ordered GeS0.5Se0.25Te0.25 (space group P21/m), (010) slab, film thickness 9.8 Å; DFT-PBEsol; nearest-neighbor distance averaged over all atoms: 2.475 Å; slab thickness between the outermost nuclei: 8.160 Å; min. internuclear distance: 2.265 Å
PtTe, (101) film, about 14 Å thick, with O for the outermost Te; DFT-PBEsol; nearest-neighbor distance averaged over all atoms: 2.386 Å; vertical height h between the lowest and highest atoms: 9.819 Å; nearest-neighbour distance from a substitution site to the rest of the slab: 1.979 Å
thallium chromium vanadium iodide (TlCrVI6) (space group P312), (11-20) slab, film thickness 14.2 Å; DFT-PBEsol; nearest-neighbor distance averaged over all atoms: 2.759 Å; slab thickness between the outermost nuclei: 14.03 Å; min. internuclear distance: 2.614 Å
SrMgLaIn (space group P4mm), (110) surface, 8.4 Å film; DFT-r2SCAN; nearest-neighbor distance averaged over all atoms: 3.350 Å; slab thickness between the outermost nuclei: 6.030 Å; min. internuclear distance: 3.257 Å
rubidium lithium rhodium bromide (Rb2LiRhBr6) (space group P-3m1), (11-20) slab, film thickness 14.5 Å; DFT-HSE06; nearest-neighbor distance averaged over all atoms: 2.700 Å; slab thickness between the outermost nuclei: 14.42 Å; min. internuclear distance: 2.475 Å
PtAu3 (space group Pmmm), (110) surface, 4.6 Å film; DFT-r2SCAN; nearest-neighbor distance averaged over all atoms: 2.811 Å; slab thickness between the outermost nuclei: 2.523 Å; min. internuclear distance: 2.660 Å
intermetallic Co3Zn (space group P-6m2), (11-20) slab, film thickness 5.0 Å; DFT-r2SCAN; nearest-neighbor distance averaged over all atoms: 2.396 Å; slab thickness between the outermost nuclei: 4.011 Å; min. internuclear distance: 2.364 Å
indium aluminum nitride (InAl2N3) (space group Cc), (010) slab, film thickness 4.9 Å; DFT-HSE06; nearest-neighbor distance averaged over all atoms: 1.859 Å; slab thickness between the outermost nuclei: 3.122 Å; min. internuclear distance: 1.782 Å
intermetallic MoRu6 (space group C2/m), (100) slab, film thickness 8.4 Å; DFT-r2SCAN; nearest-neighbor distance averaged over all atoms: 2.568 Å; slab thickness between the outermost nuclei: 7.480 Å; min. internuclear distance: 2.538 Å
sodium samarium selenide (NaSmSe2) (space group R-3m), (11-20) slab, film thickness 4.2 Å; DFT-PBEsol; nearest-neighbor distance averaged over all atoms: 2.775 Å; slab thickness between the outermost nuclei: 2.242 Å; min. internuclear distance: 2.748 Å
V4InC2Sb (space group P-6m2), (11-20) surface, 4.6 Å film; DFT-r2SCAN; nearest-neighbor distance averaged over all atoms: 2.142 Å; slab thickness between the outermost nuclei: 3.944 Å; min. internuclear distance: 1.911 Å
strontium nitride (SrN6) (space group Fddd), (010) slab, film thickness 8.6 Å; DFT-HSE06; nearest-neighbor distance averaged over all atoms: 1.372 Å; slab thickness between the outermost nuclei: 7.066 Å; min. internuclear distance: 1.156 Å